| Compound | Space group | Case | lab value | Functional | Remark | Result |
|---|---|---|---|---|---|---|
| Hg<sub>2</sub>AlGa<sub>3</sub>Se<sub>4</sub>Te<sub>4</sub> | C2 | - | - | GAM | - | hole effective mass m<sub>h</sub>* harmonically averaged over directions 0.252 mₑ |
| Au3InGaSb | P21/m | - | - | MACE-MPA-0 (machine-learned potential) | without LO-TO splitting | highest phonon wavenumber at q = 0 (without LO–TO splitting) 142 cm-1 |
| Zr<sub>3</sub>Zn<sub>4</sub>In<sub>2</sub> (110) | C2/m | 7.9 Å thick | - | MACE-MPA-0 (machine-learned potential) | - | E<sub>surf</sub> 1.41 J m-2 |
| laurionite-type BaHOCl | - | H<sub>i</sub><sup>0</sup> defect, supercell of 32 atoms | - | Hartree-Fock | - | computed largest eigenvalue gap in the neighborhood of the Fermi level 7.730 eV; computed E<sub>LUMO</sub> − E<sub>HOMO</sub> 6.230 eV |
| Cs<sub>6</sub>GaBAs<sub>4</sub> | C2 | - | - | PET-OMat-S (machine-learned potential) | doubtful: it relaxed to a cell whose proportions differ from the given one's by over 8% | ΔE<sub>f</sub> -0.40 eV per atom |
| Pd<sub>2</sub>SnP | Pnma | - | - | DFT (r2SCAN) | - | volume 17.8 Å^3/atom |
| Ta<sub>2</sub>Mo<sub>3</sub> (0001) | R-3m | 18.5 Å thick | - | AM05 | doubtful: it includes the strain energy of another functional's geometry | E<sub>surf</sub> 3.81 J m-2 |
| Ta3W2Mo2 | P-1 | (010) surface, 6.0 Å film | - | EAM (force field) | doubtful: a label or description may not fit the structure that was computed | E<sub>surf</sub> 2.68 J m-2 |
| 6H-BaFeO<sub>3</sub> | - | v<sub>Ba</sub><sup>0</sup> defect (site 1 of 2), supercell of 30 atoms | - | DFT (r2SCAN) | - | total spin magnetic moment of the cell 22 μ_B; largest on-site spin moment 3.794 μ_B |
| FePd3 | R-3m | - | FePd3 (Cu3Au type, Pm-3m): saturation moment per atom = 1 μB (approximate value) | r²SCAN+rVV10 | - | magnetic moment 1.02 Bohr magnetons per atom |
| Li2PdBr6 | P-31m | neutral Li-on-Br antisite, 27-atom cell, from the pure elements | - | r²SCAN+D3(BJ) | - | energy of formation -1.40 eV |
| RuCoNi<sub>2</sub> (11-20) | R-3m | 7.6 Å thick | - | mTASK | - | magnetic moment 1.19 Bohr magnetons per atom |
| Y<sub>2</sub>Sc<sub>8</sub>AlGaN<sub>12</sub> | Cm | - | - | hybrid DFT (HSE06) | - | crystal density 4.871 g/cc; mean nearest-neighbour (NN) spacing 2.227 Å; lattice parameter a 31.50 Å; length of lattice vector b 3.191 Å; cell parameter along the c axis 5.528 Å; conventional unit cell angle β 100.1 deg |
| BaPdS<sub>2</sub> | Cmcm | - | - | hybrid DFT (HSE06) | - | ΔE<sub>f</sub> -1.44 eV per atom |
| Hf<sub>2</sub>InC (11-20) | R3m | 8.2 Å thick | - | vdW-DF | - | density of electronic states g(E) within roughly 0.2 eV on either side of the Fermi level 0.650 states/eV per atom |
| Au<sub>4</sub>Ag<sub>4</sub>GaSn | C2 | - | - | DFT (r2SCAN) | - | ΔE<sub>f</sub> -0.05 eV per atom |
| RbNaSe | P4/nmm | neutral O interstitial, 24-atom cell | - | DFT (r2SCAN) | - | greatest distance moved by any host atom 0.347 Å |
| Ru<sub>4</sub>RhAl<sub>5</sub> | - | (110) surface slab, ~9 Å thick ({310} of the parent cubic lattice), outermost Al replaced by In | - | hybrid DFT (HSE06) | - | density of electronic states g(E) within roughly 0.2 eV on either side of the Fermi level 0.448 states/eV per atom |
| MgHf12Al3 | P4/mmm | - | - | DFT (r2SCAN) | - | density of electronic states g(E) within roughly 0.4 eV on either side of the Fermi level 0.773 states/eV per atom |
| ErPd2Si2 | I4/mmm | - | - | hybrid DFT (HSE06) | - | computed band gap E<sub>g</sub> 0.00 eV |
| ordered Cd<sub>0.5</sub>Zn<sub>0.5</sub>O | P-4m2 | Cd<sub>Zn</sub><sup>0</sup> defect, 32-atom cell, chemical potentials of the pure elements | - | DFT (LDA) | doubtful: it includes the strain energy of another functional's geometry | energy of formation 0.74 eV |
| AgCu<sub>2</sub>Al<sub>4</sub> (0001) | R-3m | 15.3 Å thick | - | SG4 | - | electron work function 3.94 eV |
| Hf<sub>4</sub>PtPd | P4/mmm | Zn<sub>Pt</sub> defect, on 1 of 4 sublattice sites | - | DFT-PBEsol | - | density of electronic states g(E) within roughly 0.4 eV on either side of the Fermi level 0.630 states/eV per atom |
| Ba2SrAg6 | P6/mmm | - | - | DFT (r2SCAN) | - | ΔE<sub>f</sub> -0.28 eV per atom |